Calculated properties

According to optB88-vdW//rev-vdW-DF2, Zn(dmap) adsorbed on Cu(111) (dmap: 1-dimethylamino-2-propoxide) (remark: the same calculation in rev-vdW-DF2 missed its lab check) has an energy of formation from Zn(s), CH4(g), H2O(g), NH3(g) and H2(g) of 3.11 eV. At the PW6B95-D3(BJ)//ωB97X-D3(BJ) level, the gas-phase reaction Ru(EtCp)2 + Si(NH2)4 → Ru(NHSi(NH2)3)(EtCp) + EtCpH (second reactant: a molecular model of an amino group; surface modeled: silicon nitride; EtCpH: 1-ethylcyclopentadiene) (remark: not checked against measurements; the saddle lies below the separated products; another of the model's groups binds in the highest saddle, which may lie too low) shows a ΔH‡ (298 K, singlet path, vs. separated reactants) of 196.0 kJ mol⁻¹. According to ωB97M-V//ωB97X-D3(BJ), the gas-phase ion-pair formation e⁻ + MeSO3H → SO2(OH)⁻ + CH3⁺ + e⁻ (parent molecule: methanesulfonic acid) (remark: not checked against measurements) has a thermodynamic threshold energy at 0 K of 9.76 eV. At the r²SCAN on r²SCAN+rVV10 geometries level, a C atom (bonded to O and Mn; one of 3 alike) of gaseous tricarbonyl(methylcyclopentadienyl)manganese (Mn(MeCp)(CO)3) (isolated molecule) shows a Q_Bader of C (ground state) of 0.91 e and a Bader charge on core-ionised C, counting the hole's positive charge of 0.35 e.